amorphous HfO2 with 6.7 OH per nm², full inhibitor layer of (3-aminopropyl)triethoxysilane (bound by APTES + H* → SiC7H18NO2* + C2H6O), 1.19 nm² cell, 1.7 molecules per nm² by r2SCAN+rVV10 (remark: one patch of a glass that a learned potential made) -> vacuum-aligned highest occupied level of the slab -5.21 eV, conduction band minimum of the slab relative to vacuum -0.85 eV
w-CoO(0001) with a bridging OH density of 5.7 × 10¹⁴ cm⁻² (Co native oxide model), inhibitor layer of ethanol (bound by EtOH + OH* → C2H5O* + H2O), 0.7 molecules per nm² in a 1.40 nm² surface cell by r2SCAN+rVV10 -> vacuum-aligned highest occupied level of the slab -4.08 eV, conduction band minimum of the slab relative to vacuum -3.14 eV